At the HSE06 level, a missing C atom near the SiO2/4H-SiC(11-20) interface (5.3 Å into the 4H-SiC from interface 1, at a site bonded to 4 Si) (remark: one site in one model; this method missed its lab check) shows a Fermi level above the 4H-SiC VBM at which charge states +2 and +1 have equal formation energy of 1.53 eV, a +2/+1 defect level measured down from the conduction-band bottom of 4H-SiC of 1.61 eV, a thermodynamic transition level ε(+2/+1) relative to the valence band maximum of amorphous SiO2 of 3.91 eV, a separation between the amorphous SiO2 conduction-band edge and the +2/+1 trap level, EC − Et of 3.56 eV, a Fermi level above the 4H-SiC VBM at which charge states +1 and 0 have equal formation energy of 1.59 eV and a +1/0 defect level measured down from the conduction-band bottom of 4H-SiC of 1.54 eV.
At the TASK level, the carbon interstitial (C_i) in the vicinity of the Al2O3–4H-SiC(0001) interface (4.0 Å into the amorphous Al2O3 from interface 2, the C face, (000-1), of 4H-SiC against Al2O3, bonded to 1 Al + 2 O at charge +2, bonded to 5 Al at charge -4) (remark: one site in one model; one charge is only metastable; the glass itself may hold the carrier; includes a wider rearrangement of the stack; not converged with the cell's size; its depth differs with its charge; the same calculation in HSE06 missed its lab check) shows a Fermi level above the 4H-SiC VBM at which charge states 0 and -1 have equal formation energy of 3.25 eV.